Simulation summary

With r2SCAN, we obtain for tetragonal Nb15ScBa5O23F2 (I4mm, no. 107) a bulk modulus of 163 GPa. Calculations on monoclinic yttrium iridium germanide Y2IrGe2 (C2/m, no. 12) with r2SCAN yield a volume of 20.7 Å³ per atom. With r2SCAN, we obtain for a (213)-oriented surface of tetragonal Cu2LiAsS4 (I-4, no. 82) (remark: may be polar) a surface energy of 0.45 J/m². With HSE06, we obtain for triclinic Na7Pr16CuGeRu7O48 (P-1, no. 2) a density of 6.48 g/cm³ and an energy above competing phases of 28 meV/atom. Calculations on Na2Sn3O7 (P-1) with r2SCAN yield an energy of formation of -1.84 eV per atom. With r2SCAN, we obtain for the (100) surface of Ru2IrPt2Au2 (Pnma) an adsorption energy of F by r2SCAN of 1.29 eV. With r2SCAN, we obtain for orthorhombic Ba5Sb2O2 (Amm2, no. 38) an energy of formation of -1.97 eV per atom. With r2SCAN, we obtain for the (101) surface of YRh2As (Pnma) (remark: on (101), C next to Rh and Y, H to Rh) a barrier to splitting gaseous CH4 in r2SCAN of 0.49 eV, a barrier to splitting adsorbed CH4 in r2SCAN of 0.75 eV and a transition-state energy for splitting CH4 in r2SCAN of 0.49 eV. With r2SCAN, we obtain for orthorhombic Mg2SeS (Pnma, no. 62) an energy of formation of -1.52 eV per atom. Calculations on orthorhombic cesium bismuth sulfide Cs3BiS4 (Pnma, no. 62) with PBEsol yield a volume of 34.5 Å³ per atom. With r2SCAN, we obtain for orthorhombic PdKRbTeO5 (Pmmn, no. 59) an energy of formation of -1.33 eV per atom. Calculations on the (210) surface of Ca2Bi2O7 (Fd-3m) with r2SCAN yield a surface energy of 0.93 J/m². Calculations on SrCa2SbBO3 (P63/mmc) with r2SCAN yield an energy of formation of -2.58 eV per atom. With r2SCAN, we obtain for monoclinic Ta5Ag intermetallic (C2/m, no. 12) an energy of formation of 0.02 eV per atom. With r2SCAN, we obtain for Ti5Al3Bi (I4/mmm) a density of 5.58 g/cm³, an energy above competing phases of 18 meV/atom, a cohesive energy of 4.42 eV/atom and a states at Fermi level of 0.71 per eV per atom. Calculations on Sc2InHf2N3 (P63/mmc) with r2SCAN yield a theoretical band gap of 0.00 eV.